First-principles data

At the HSE06 level, Ba3CeCr2O9 (C2) shows a largest magnitude of the magnetisation integrated over one Cr-centred atomic sphere of 1.69 Bohr magnetons.

At the HSE06 level, Mn3O4F2 (P2_1/c) shows a largest magnitude of the magnetisation integrated over one Mn-centred atomic sphere of 3.52 Bohr magnetons.

According to HSE06, K3Sr2WO6 (potassium strontium tungsten oxide) (P-1) has a largest magnitude of the magnetisation integrated over one W-centred atomic sphere of 0.43 Bohr magnetons.

According to HSE06, K2Cu2PaS4 (potassium copper protactinium sulfide) (C2/m) has a largest magnitude of the magnetisation integrated over one Pa-centred atomic sphere of 0.91 Bohr magnetons.

According to HSE06, SrCo(PO4)2 (C2/m) has a largest magnitude of the magnetisation integrated over one Co-centred atomic sphere of 0.85 Bohr magnetons.

At the HSE06 level, Mn(OH)F (R3m) shows a largest magnitude of the magnetisation integrated over one Mn-centred atomic sphere of 4.23 Bohr magnetons.

According to HSE06, RbSrMnBr5 (rubidium strontium manganese bromide) (C2/c) has a largest magnitude of the magnetisation integrated over one Mn-centred atomic sphere of 4.44 Bohr magnetons.

According to HSE06, Sr3CaV4O12 (P2/m) has a largest magnitude of the magnetisation integrated over one V-centred atomic sphere of 0.75 Bohr magnetons.

At the HSE06 level, Rb3VBr7 (rubidium vanadium bromide) (Cm) shows a largest magnitude of the magnetisation integrated over one V-centred atomic sphere of 1.06 Bohr magnetons.

According to HSE06, Ag4Cu3F10 (I4/mmm) has a largest magnitude of the magnetisation integrated over one Cu-centred atomic sphere of 0.87 Bohr magnetons.

According to HSE06, KLiFeBr5 (potassium lithium iron bromide) (C2/c) has a largest magnitude of the magnetisation integrated over one Fe-centred atomic sphere of 3.93 Bohr magnetons and a largest magnitude of the magnetisation integrated over one Br-centred atomic sphere of 0.13 Bohr magnetons.

According to HSE06, Sr3NiPtO6 (R-3c) has a largest magnitude of the magnetisation integrated over one Ni-centred atomic sphere of 1.72 Bohr magnetons.

At the HSE06 level, K2MgNiF6 (potassium magnesium nickel fluoride) (P4/mmm) shows a largest magnitude of the magnetisation integrated over one Ni-centred atomic sphere of 1.75 Bohr magnetons.

According to HSE06, Fr2MoOCl5 (I4mm) has a largest magnitude of the magnetisation integrated over one Mo-centred atomic sphere of 0.40 Bohr magnetons.

At the HSE06 level, Mg2CoO4 (magnesium cobalt oxide) (Fd-3m) shows a largest magnitude of the magnetisation integrated over one Co-centred atomic sphere of 3.16 Bohr magnetons and a largest magnitude of the magnetisation integrated over one O-centred atomic sphere of 0.33 Bohr magnetons.

At the HSE06 level, GaUBr5 (C2/c) shows a largest magnitude of the magnetisation integrated over one U-centred atomic sphere of 1.94 Bohr magnetons.